First-principles data

[G0W0@ωB97X-D3(BJ)//ωB97X-D3(BJ)] gaseous BeO, name: beryllium monoxide (remark: not checked against measurements): binding energy of occupied level 2 (counted from the highest, with levels of like energy grouped) = 11.1 eV, binding energy of occupied level 3 (counted from the highest, with levels of like energy grouped) = 26.5 eV